compound; symmetry; system; method; theoretical band gap [eV]
TiNiSi-type NiMnGe(0 1 0); -; film thickness 5.4 Å; r²SCAN; 0.00
Zr3Ni4Si2; P-62m; (10-10) surface, 5.4 Å film; HSE06; 0.00
AlYN2(0 1 0); Pna2_1; film thickness 10.5 Å; r2SCAN+D3(BJ)-ATM; 2.49
InZr3(10-10); P6_3/mmc; film thickness 10.8 Å; HSEsol; 0.00
Cu2PdPt(1 1 0); Fm-3m; film thickness 10.5 Å; HSE06; 0.00
SnNbTiHf; -; film, in (110) orientation,, ca. 12 Å thick, outermost tin exchanged for indium; r²SCAN; 0.00
CdAgCsTe2; I-4m2; -; OFR2; 1.16
AlV5(1 0 0); Cmmm; film thickness 6.4 Å; LDA; 0.00
Bi2Pb2S5; P-3m1; -; HSE06; 1.30
Rh4NiZn; C2/m; (100) surface, 13.0 Å film; MS-B86bl; 0.00
CuAuSrGe2(1 0 0); I-4m2; film thickness 4.3 Å; HSE06; 0.00
Mo5S3Se7; Cm; -; LDA; 0.84